- free-standing (100) slab of monoclinic (P21/c) HfO₂ with 6 cation layers, peroxide-type oxygen adsorption on both sides, 1 O per side per 27 Å² cell: r²SCAN+rVV10 (remark: not checked against measurements) mean bond length of O bound to 2 cations (at the face with the lower vacuum level) 1.95 Å, mean Bader charge of O bound to 2 cations (at the face with the lower vacuum level) -1.19 e, mean bond length of O bound to 4 cations (at the face with the lower vacuum level) 2.22 Å, mean Bader charge of O bound to 4 cations (at the face with the lower vacuum level) -1.36 e, mean bond length of peroxide O bound to 2 cations (at the face with the lower vacuum level) 2.18 Å, mean Bader charge of peroxide O bound to 2 cations (at the face with the lower vacuum level) -0.65 e
- anatase polymorph of TiO₂ with substitution of 2 Ti by Sc and 2 O by F in every 8 formula units, most stable configuration found, fully relaxed cell: r²SCAN+rVV10 (remark: this method missed its lab check; these methods wrongly put other TiO2 phases below rutile) energy relative to the rutile phase 47.9 meV per formula unit
- defect complex of an oxygen vacancy and an added hydrogen atom near the a-HfO₂/a-InGaZn₄O₇ heterointerface, in the amorphous InGaZn₄O₇, 6.7 Å away from interface 1: HISS (remark: one site in one model; not checked against measurements) binding energy (positive if bound) relative to a free H atom (charge +1 before and after) 3.70 eV
- low-k OSG hydrolysis in water with NH₃ assisting (cluster SiF₃-CH₃, Si-C bond broken), associative pathway, 3 additional explicit waters, etchant concentration 1 mol/L: PBE0-D3(BJ)/SMD//B3LYP-D4 (remark: this method missed its lab check) Gibbs energy of the reactant complex relative to the separated reactants (25 °C) 31.2 kJ/mol, Gibbs energy of the first transition state relative to the separated reactants (Si-O forms and H transfer, 25 °C) 39.0 kJ/mol, Gibbs energy of the intermediate relative to the separated reactants (adduct, 25 °C) -9.1 kJ/mol, Gibbs energy of the second transition state relative to the separated reactants (Si-O forms, Si-C breaks and H transfer, 25 °C) 131.2 kJ/mol, Gibbs energy of the product complex relative to the separated reactants (25 °C) -105.7 kJ/mol